Calculated properties

| formula | case | functional | remark | infrared intensity gained (per cell, as that of one line of the same height) [km/mol] |
|---|---|---|---|---|
| β-Si3N4(0001) (NH2: 6.0 nm⁻², NH: 6.0 nm⁻²) | gain peak (mostly the N-H stretch of hydrogen-bonded NH bonded to two Si) in the infrared difference spectrum (after less before, reacting groups only, field normal to the surface, 20 cm-1 line width) of the step N-H* + SiPh(OMe)3 → N-SiPh(OMe)2* + MeOH, 1.5 nm² cell | r2SCAN+rVV10 | not checked against measurements; the product may have lower forms | 65 |